vacancy-compensated Ca-doped HfO₂ (monoclinic, P21/c) with 3.12% Ca on cation sites and 1.56% vacancies on O sites, polar-phase (001) in-plane lattice, ε∥ = +1%, this phase in its lowest-energy epitaxial orientation, single quasirandom Hf₃₁CaO₆₃ supercell | r2SCAN (remark: not checked against measurements) | εr^S (static, mean): 18.2 | static permittivity normal to the film at fixed strain, with its long axis along the film's normal and its twofold axis in the film's plane: 15.4 | average high-frequency dielectric constant ε∞: 4.51 | lowest principal clamped static permittivity ε^S: 15.1 | second-largest principal static permittivity at constant strain: 19.5 | highest principal component of the static clamped-strain permittivity: 20.0
monoclinic (P21/c) HfO2 with Be on 3.12% of the cation sites and compensating vacancies on 1.56% of the O sites, stress-free, one quasi-random Hf31BeO63 cell | LDA | εr^S (static, mean): 17.1 | lowest principal clamped static permittivity ε^S: 14.1 | second-largest principal static permittivity at constant strain: 18.0 | highest principal component of the static clamped-strain permittivity: 19.2
Gd-doped tetragonal (P42/nmc) ZrO₂ with Gd on 6.25% of cation sites and compensating vacancies on 1.56% of O sites, σ = 0, single SQS configuration, Zr₃₀Gd₂O₆₃ | r2SCAN (remark: the same calculation in r2SCAN+rVV10 missed its lab check) | εr^S (static, mean): 47.8 | lowest principal clamped static permittivity ε^S: 21.0 | second-largest principal static permittivity at constant strain: 59.7 | highest principal component of the static clamped-strain permittivity: 62.7
polar orthorhombic (Pca21) ZrO₂ with Gd on 6.25% of the cation sites and compensating vacancies on 1.56% of the O sites, (001) film, equibiaxial strain 0%, one SQS realization, cell contents Zr₃₀Gd₂O₆₃ | PBEsol (remark: not checked against measurements) | εr^S (static, mean): 27.6 | ε⊥ (static, normal to the film plane, fixed strain): 31.5 | average high-frequency dielectric constant ε∞: 5.42 | static relative permittivity εr along the long axis a at constant strain: 22.4 | low-frequency dielectric constant along [010], clamped cell: 28.8 | κ along the polar axis c (static, fixed strain): 31.5
rutile-type TiO₂, (100) film clamped to the lattice of SnO2, space group Pnn2, the ideal rutile cell's axes, single domain at 0 K and fixed strain | PBEsol (remark: the same calculation in r2SCAN+rVV10 missed its lab check; the cell is polar, so this may be a frozen ferroelectric's response; undoped rutile TiO2 comes out much too soft) | ⟨εs⟩: 44.3 | static out-of-plane permittivity: 44.3 | static κ along the a axis: 44.3 | total (electronic + ionic) dielectric constant along b: 63.3 | εc(0): 25.3
ZrO₂ (polar orthorhombic, No. 29) doped with La and W on 6.25% and 3.12% of the cation sites respectively, σ = 0, single SQS configuration, Zr₂₉La₂WO₆₄ | PBEsol | εr^S (static, mean): 28.8 | static relative permittivity εr along the long axis a at constant strain: 24.1 | low-frequency dielectric constant along [010], clamped cell: 31.9 | κ along the polar axis c (static, fixed strain): 30.2
Hf-doped anatase TiO₂ (1 Hf replacing Ti per 8 f.u.), (101)-oriented film under 0% biaxial strain, space group P4̄2m, axes of the ideal anatase cell, single domain, 0 K, constant strain | LDA (remark: the same calculation in r2SCAN+rVV10 missed its lab check) | ⟨εs⟩: 48.4 | static out-of-plane permittivity: 55.6 | static κ along the a axis: 60.4 | total (electronic + ionic) dielectric constant along b: 60.3 | εc(0): 24.6
(La, Al) co-substituted perovskite SrTiO₃ (4 La on Sr sites and 4 Al on Ti sites per 8 formula units), one quasi-random cell, stress-free, space group Cc, pseudocubic axes a ≤ b ≤ c, single domain at 0 K and fixed strain | PBEsol (remark: the same calculation in r2SCAN+rVV10 missed its lab check; omits the quantum motion that keeps real SrTiO3 non-polar) | ⟨εs⟩: 47.5 | static κ along the a axis: 47.6 | total (electronic + ionic) dielectric constant along b: 47.5 | εc(0): 47.5
m-phase ZrO₂ (P21/c) containing aluminum at 6.25% and vanadium at 6.25% of all cations, σ = 0, single SQS configuration, Zr₂₈Al₂V₂O₆₄ | LDA | εr^S (static, mean): 22.4 | lowest principal clamped static permittivity ε^S: 16.8 | second-largest principal static permittivity at constant strain: 24.7 | highest principal component of the static clamped-strain permittivity: 25.6
Ce-substituted ZrO₂ with the tetragonal P42/nmc structure and an Ce cation fraction of 6.25%, polar-phase (001) in-plane lattice, ε∥ = -1%, this phase in its lowest-energy epitaxial orientation, single quasirandom Zr₃₀Ce₂O₆₄ supercell | r2SCAN+rVV10 (remark: this method missed its lab check) | εr^S (static, mean): 43.3 | strain-clamped static relative permittivity normal to the film, fourfold axis perpendicular to the film normal: 57.2 | lowest principal clamped static permittivity ε^S: 19.3 | second-largest principal static permittivity at constant strain: 53.4 | highest principal component of the static clamped-strain permittivity: 57.2
rutile TiO2 with 1 In for Ti and 1 P for Ti in 8 formula units, lowest arrangement found, stress-free, space group Cm, the ideal rutile cell's axes a ≤ b, single domain at 0 K and fixed strain | PBEsol (remark: the same calculation in r2SCAN+rVV10 missed its lab check; the cell is polar, so this may be a frozen ferroelectric's response; undoped rutile TiO2 comes out much too soft) | ⟨εs⟩: 106 | static κ along the a axis: 122 | total (electronic + ionic) dielectric constant along b: 122 | εc(0): 74.7
polar orthorhombic (Pca21) ZrO₂ with Ca on 3.12% of the cation sites and compensating vacancies on 1.56% of the O sites, (111) film, equibiaxial strain -3%, one SQS realization, cell contents Zr₃₁CaO₆₃ | r2SCAN+rVV10 (remark: not checked against measurements) | εr^S (static, mean): 25.0 | ε⊥ (static, normal to the film plane, fixed strain): 27.1 | average high-frequency dielectric constant ε∞: 5.00 | static relative permittivity εr along the long axis a at constant strain: 20.0 | low-frequency dielectric constant along [010], clamped cell: 24.2 | κ along the polar axis c (static, fixed strain): 30.8